DFT results

Within r2SCAN+U, monoclinic magnesium iron fluoride (MgFeF₄) (No. 15) is found to have a 3d orbital population per Fe atom (occupied states) of 6.1, a VBM-referenced center of mass of the occupied Fe 3d partial DOS of -3.27 eV, a 2p orbital population per F atom (occupied states) of 5.8 and a VBM-referenced center of mass of the occupied F 2p partial DOS of -5.17 eV.
monoclinic PdN₂F₂ (No. 12) was studied in r2SCAN+rVV10, where its 4d orbital population per Pd atom (occupied states) equals 8.4, its VBM-referenced center of mass of the occupied Pd 4d partial DOS equals -1.58 eV, its 2p orbital population per N atom (occupied states) equals 3.0, its VBM-referenced center of mass of the occupied N 2p partial DOS equals -5.31 eV, its 2p orbital population per F atom (occupied states) equals 5.5 and its VBM-referenced center of mass of the occupied F 2p partial DOS equals -5.08 eV.
Within r²SCAN, tetragonal intermetallic Nb₅Rh₄Pd (No. 123) is found to have a 4d orbital population per Nb atom (occupied states) of 4.1, a niobium 4d band centre (filled states only, Fermi level at zero) of -2.41 eV, a 4d orbital population per Rh atom (occupied states) of 8.2, a rhodium 4d band centre (filled states only, Fermi level at zero) of -3.00 eV, a 4d orbital population per Pd atom (occupied states) of 9.2 and a palladium 4d band centre (filled states only, Fermi level at zero) of -3.71 eV.
Within r2SCAN+rVV10, monoclinic KSbSiS₄ (No. 14) is found to have a 3p orbital population per K atom (occupied states) of 6.0, a VBM-referenced center of mass of the occupied K 3p partial DOS of -13.00 eV, a 5s orbital population per Sb atom (occupied states) of 1.9, a VBM-referenced center of mass of the occupied Sb 5s partial DOS of -7.65 eV, a 5p orbital population per Sb atom (occupied states) of 2.3 and a 3p orbital population per Si atom (occupied states) of 2.2.
orthorhombic lutetium bismuth oxide (LuBiO₃) (No. 62) was studied in r²SCAN, where its 6p orbital population per Bi atom (occupied states) equals 1.3, its VBM-referenced center of mass of the occupied Bi 6p partial DOS equals -3.75 eV, its 2p orbital population per O atom (occupied states) equals 5.0 and its VBM-referenced center of mass of the occupied O 2p partial DOS equals -2.56 eV.
Within r²SCAN, monoclinic AuSb₂O₆ (No. 14) is found to have a 2p orbital population per O atom (occupied states) of 5.0 and an oxygen 2p band centre (filled states only, Fermi level at zero) of -4.41 eV.
triclinic barium cobalt sulfide (BaCoS₂) (No. 2) was studied in r²SCAN, where its 5p orbital population per Ba atom (occupied states) equals 6.0, its VBM-referenced center of mass of the occupied Ba 5p partial DOS equals -13.12 eV, its 3d orbital population per Co atom (occupied states) equals 7.5, its VBM-referenced center of mass of the occupied Co 3d partial DOS equals -2.73 eV, its 3p orbital population per S atom (occupied states) equals 5.2 and its VBM-referenced center of mass of the occupied S 3p partial DOS equals -3.12 eV.
Within r2SCAN+U, NASICON-type MnTi₄P₆O₂₄ is found to have a 3d orbital population per Mn atom (occupied states) of 5.1, a VBM-referenced center of mass of the occupied Mn 3d partial DOS of -1.96 eV, a 3d orbital population per Ti atom (occupied states) of 1.9, a VBM-referenced center of mass of the occupied Ti 3d partial DOS of -4.15 eV, a 3p orbital population per P atom (occupied states) of 1.0 and a VBM-referenced center of mass of the occupied P 3p partial DOS of -5.43 eV.
trigonal Nb₁₀Ge₆B (No. 162) was studied in r²SCAN, where its 4d orbital population per Nb atom (occupied states) equals 4.3, its niobium 4d band centre (filled states only, Fermi level at zero) equals -2.73 eV, its 4s orbital population per Ge atom (occupied states) equals 1.2, its germanium 4s band centre (filled states only, Fermi level at zero) equals -9.76 eV, its 4p orbital population per Ge atom (occupied states) equals 2.8 and its germanium 4p band centre (filled states only, Fermi level at zero) equals -3.80 eV.
Within r²SCAN, Y2Ru3Si (P63/mmc) is found to have a 4d orbital population per Y atom (occupied states) of 2.1, an yttrium 4d band centre (filled states only, Fermi level at zero) of -2.26 eV, a 4d orbital population per Ru atom (occupied states) of 7.3, a ruthenium 4d band centre (filled states only, Fermi level at zero) of -2.42 eV, a 3p orbital population per Si atom (occupied states) of 2.8 and a silicon 3p band centre (filled states only, Fermi level at zero) of -3.72 eV.
trigonal Sc₂LaO₂N (No. 164) was studied in r²SCAN, where its 5d orbital population per La atom (occupied states) equals 1.9, its lanthanum 5d band centre (filled states only, Fermi level at zero) equals -2.54 eV, its 4f orbital population per La atom (occupied states) equals 0.2, its lanthanum 4f band centre (filled states only, Fermi level at zero) equals -2.54 eV, its 3d orbital population per Sc atom (occupied states) equals 1.4 and its scandium 3d band centre (filled states only, Fermi level at zero) equals -4.72 eV.
Within r²SCAN, La5Ir2Sn2 (Cmce) is found to have a 5d orbital population per La atom (occupied states) of 2.1, a lanthanum 5d band centre (filled states only, Fermi level at zero) of -2.06 eV, a 4f orbital population per La atom (occupied states) of 0.2, a lanthanum 4f band centre (filled states only, Fermi level at zero) of -1.68 eV, a 5d orbital population per Ir atom (occupied states) of 8.0 and an iridium 5d band centre (filled states only, Fermi level at zero) of -2.49 eV.
Within r2SCAN+U, majindeite (Mo₃Mg₂O₈) is found to have a 4d orbital population per Mo atom (occupied states) of 3.9, a VBM-referenced center of mass of the occupied Mo 4d partial DOS of -3.33 eV, a 2p orbital population per O atom (occupied states) of 5.0 and a VBM-referenced center of mass of the occupied O 2p partial DOS of -3.59 eV.
monoclinic C₁₂H₁₃FO₄ (No. 4) was studied in r2SCAN+rVV10, where its 2p orbital population per C atom (occupied states) equals 2.7, its VBM-referenced center of mass of the occupied C 2p partial DOS equals -4.70 eV, its 1s orbital population per H atom (occupied states) equals 0.7, its VBM-referenced center of mass of the occupied H 1s partial DOS equals -5.10 eV, its 2p orbital population per O atom (occupied states) equals 4.6 and its VBM-referenced center of mass of the occupied O 2p partial DOS equals -3.47 eV.
P2N7H12Br (P-1) was studied in r2SCAN+rVV10, where its 4p orbital population per Br atom (occupied states) equals 5.7 and its VBM-referenced center of mass of the occupied Br 4p partial DOS equals -0.62 eV.
orthorhombic intermetallic ScMg₆Zn₆ (No. 71) was studied in r²SCAN, where its 3d orbital population per Sc atom (occupied states) equals 2.3, its scandium 3d band centre (filled states only, Fermi level at zero) equals -1.21 eV, its 3d orbital population per Zn atom (occupied states) equals 10 and its zinc 3d band centre (filled states only, Fermi level at zero) equals -7.78 eV.